Task: estimate the r²SCAN result for a free-standing 1.29 nm thick (100) film of NiAl (Pm-3m) (9 atomic layers, both faces Al-terminated, with 6.1 F atoms/nm² adsorbed in an ordered layer on the top face).
Answer: height of F above the film's highest atom 1.68 Å and shortest distance from adsorbed F to Al 1.68 Å

Task: estimate the r²SCAN result for a freestanding 0.71-nm-thick (111)-oriented thin film of cubic Al₃Sc (Pm-3m) (3 atomic layers thick, top surface covered by an ordered fluorine overlayer at 3.5 atoms nm⁻²).
Answer: height of F above the film's highest atom 1.28 Å, shortest distance from adsorbed F to Al 1.81 Å and shortest distance from adsorbed F to Sc 2.13 Å